PET-OMat-S (machine-learned potential) gives V4Fe5Ga (P4/mmm) an elastic constant C44 of 83.06 GPa, a Poisson's ratio (Hill average) of 0.338, a longitudinal speed of sound in a polycrystal of 5.925 km/s, a transverse speed of sound in a polycrystal of 2.929 km/s and an elastic Debye temperature of 428.7 K.
vdW-DF-cx predicts that IrFe$_5$Si$_2$ (P-4m2) has a net moment of 1.17 μB per atom.
GGA-PBEsol predicts that Ga$_4$InPAs$_4$ (R3m) (remark: doubtful: the gap is so narrow that the bands may be crossed or inverted) has a calculated band gap of 0.05 eV.
GGA-PBEsol gives PbBeNa$_2$P$_2$ (P3m1) (remark: without LO-TO splitting) a top optical phonon of 565 cm⁻¹.
rev-vdW-DF2 predicts that SiI$_3$At (Pmn2$_1$) (at 2 gigapascals) has a mean electron mass of 0.60 electron masses.
GGA-PBEsol predicts that Ga$_3$Ag$_4$CdSr$_2$ (P-4m2) has a density of states within about 0.2 eV of the Fermi level of 0.510 states/eV per atom.
rVV10 gives IFCl$_2$ (P-1) (remark: doubtful) a hole mass (harmonic mean over directions) of 7.630 m_e.
DFT-LDA predicts that CoSbS3 (C2/m) has a lowest optical phonon at the zone centre (negative if imaginary) of 74.59 cm⁻¹.
HSE gives Sn$_4$CuPd$_2$ (R-3m) a lowest optical phonon at the zone centre (negative if imaginary) of 51.41 cm⁻¹.
BEEF-vdW predicts that Co$_4$ReY (F-43m) has an energy of formation of 0.11 eV per atom.
r²SCAN gives Pt$_{10}$AlTiP$_2$ (I4/mmm) a calculated band gap of 0.00 eV.
GGA-PBEsol predicts that Cs$_3$KI$_4$ (Cmmm) has a lowest optical phonon at the zone centre (negative if imaginary) of 20.56 cm⁻¹.
HSE predicts that CaZn5O6 (P3m1) has a calculated smallest direct gap of 2.453 eV.
r²SCAN predicts that Ga$_4$CuIrBa$_2$ (Amm2) (with the lattice vectors of Ba$_2$IrCuAl$_4$) has a calculated band gap of 0.00 eV.
RPA@r²SCAN predicts that LiAgWO4 (I-4) (remark: doubtful: it includes the strain energy of another functional's geometry) has an energy of formation of -1.78 eV per atom.
GGA-PBEsol predicts that CuAuK$_2$Se$_2$ (C2/m) ((010) biaxial strain, ε = +0.75%) has a mean electron mass of 0.33 electron masses.
PET-OMat-S (machine-learned potential) gives HgCdBeSe$_3$ (P3m1) ((0001) biaxial strain, ε = -0.5%) an energy relative to the unstrained cell of 0.314 meV/atom and a mean in-plane stress, positive in tension of -0.392 GPa.
r²SCAN gives Hg$_2$Cd$_4$SeTe$_5$ (Cm) a volume of 34.3 Å³ per atom.
CHGNet 0.3.0 (machine-learned potential) gives TaZnAgO$_4$ (I-4) (remark: without LO-TO splitting) a top optical phonon of 772 cm⁻¹.
r²SCAN gives SnCs$_2$ClBr$_5$ (I4mm) a density of 4.196 g/cm³, a mean distance to the nearest neighbour of 2.864 Å, a lattice constant a of 7.703 Å, a lattice constant c of 10.93 Å and a mean distance from the Sn site to its 6 nearest neighbours of 2.601 Å.
HSE06+D3(BJ) predicts that C36H30N4 (P-1) (remark: doubtful: the cell isn't fully relaxed) has a calculated smallest direct gap of 1.151 eV.
BEEF-vdW predicts that Sc2MnNi (P4/mmm) has a density of states within about 0.2 eV of the Fermi level of 0.963 states/eV per atom, a mean Fermi velocity of 3.066 10⁵ m/s, a spin polarisation near the Fermi level of -37.12 % and a largest spin moment on one atom of 2.597 μB.
r²SCAN predicts that Ni$_2$PdTa (P4/mmm) has a density of states within about 0.2 eV of the Fermi level of 1.110 states/eV per atom, a mean Fermi velocity of 2.191 10⁵ m/s, an elastic constant C11 of 350.5 GPa, an elastic constant C12 of 140.8 GPa, an elastic constant C13 of 205.8 GPa and an elastic constant C33 of 283.9 GPa.
r²SCAN gives LaCa$_3$NP$_2$ (Immm) a volume of 24.0 Å³ per atom.
HSEsol gives SnHfO$_4$ (Pm) (remark: doubtful: the cells may differ in a second way, such as a distortion that only some of them made, so their differences needn't come from the stated change) a calculated smallest direct gap of 3.966 eV and a hole mass (harmonic mean over directions) of 1.288 m_e.
PBEsol+DMFT gives Ru2Hf2C3 (C2/m) a largest lasting moment of a d shell in the paramagnet of 0.098 μB, a largest instantaneous moment of a d shell of 1.552 μB and a mass enhancement of the quasiparticles of 1.087.
DFT-LDA gives PbAgSeF (P4/nmm) a calculated smallest direct gap of 1.452 eV.
HSE gives BiIn$_2$Te (P4/mmm) a calculated band gap of 0.00 eV.
TM gives Rh$_3$Hf$_2$ (I4/mmm) (remark: doubtful: it includes the strain energy of another functional's geometry) an energy of formation of -0.77 eV per atom.
EAM (force field) gives Co4Cu3 (I4/mmm) a lowest optical phonon at the zone centre (negative if imaginary) of 77.62 cm⁻¹.
HSEsol predicts that IrTi4Al5 (P4/mmm) has a volume of 15.3 Å³ per atom.
M05 gives Mg6Te5Se (C2/m) a calculated smallest direct gap of 2.050 eV.